At the r2SCAN+rVV10 level, iron pernitride (Pnnm, No. 58) shows an atomic volume of 7.5 Å^3/atom.
At the HSE06 level, Ge incorporated on the Ga sublattice (GeGa) in InGa3PSb3 (R3m, No. 160) (1 in 12) (remark: doubtful: it includes the strain energy of another functional's geometry) shows a substitution energy of 1.37 eV.
According to r2SCAN, Sn incorporated on the Mg sublattice (SnMg) in Mg2In9Ga (P4/mmm, No. 123) (1 in 4) has a length of lattice vector a of 4.637 Å, a length of lattice vector c of 13.81 Å, a ⟨d⟩ from the doped site to its 12 NNs of 3.317 Å and an atomic volume change ΔΩ/Ω_0 of 2.004 %.
At the BEEF-vdW level, Mo2P3As (Cm, No. 8) (remark: doubtful: it includes the strain energy of another functional's geometry) shows an enthalpy of formation of -0.41 eV/atom.
At the r2SCAN level, the (110) surface of Ta3MnRu2 (P4/mmm) (8.6 Å film) shows a work function Φ of 4.63 eV.
According to vdW-DF2, a neutral Fe-on-Ta antisite (FeTa) in Ta4FeP (P4/mcc, No. 124) (24-atom cell) has a density of states N(E) averaged over approximately E_F ± 0.4 eV of 0.849 states/eV per atom, a spin polarization near E_F of -2.61 %, a total spin moment m_s of the cell of 0.973 μB and a max. atomic spin moment m_s of 1.468 μB.
According to BEEF-vdW, Ti2V2Cu (Fmmm, No. 69) has a calculated energy band gap of 0.00 eV.
According to PBEsol, the (010) face of Ti4TaMn (C2/m, No. 12) (4.4 Å film) has a work function Φ of 4.25 eV.